First-principles data

fifth transition state in the aqueous cleavage of the B-N bond of B(NH2)(OH)-NHB(NH2)2 (a cluster model of boron nitride) by water, 3 further explicit waters, in pure water, associative path; at this point: B-N breaks
functional: ωB97M-V/SMD//B3LYP-D4
Wiberg bond order (WBO) of the boron–nitrogen bond to the leaving group: 0.26
IAO charge on the central B atom: 0.86 e
leaving-nitrogen IAO charge: -0.78 e

first transition state in the aqueous cleavage of the B-N bond of B(NH2)2-NHB(NH2)2 (a cluster model of boron nitride) by HF with H3O⁺, 3 further explicit waters, etchant at 1 mol/L, its parts already together, associative path; at this point: B-F forms
functional: ωB97M-V/SMD//B3LYP-D4
Wiberg bond order (WBO) of the boron–nitrogen bond to the leaving group: 0.96
IAO charge on the central B atom: 0.78 e
leaving-nitrogen IAO charge: -0.82 e
forming-bond B–F Wiberg index: 0.25

second intermediate in the aqueous cleavage of the B-N bond of B(OH)2-NHBH2 (a cluster model of boron nitride) by water, 3 further explicit waters, in pure water, associative path; at this point: adduct
functional: ωB97M-V/SMD//B3LYP-D4
Wiberg bond order (WBO) of the boron–nitrogen bond to the leaving group: 0.46
IAO charge on the central B atom: 0.90 e
leaving-nitrogen IAO charge: -0.76 e